Computed values

## monoclinic FeNbO4 in C2/m
r²SCAN+U results
maximum atomic magnetic moment μ_max: 4.01 μ_B
spontaneous magnetization: 0.00 T
magnetic energy difference ΔE = E_other − EFM (lowest-energy other order): -16.5 meV per magnetic atom

## rhombohedral Sr2MgPoO6 in R-3
DD-r²SCANH with spin-orbit coupling results
offset of the lowest direct gap above the band gap computed with DD-r²SCANH: 0.14 eV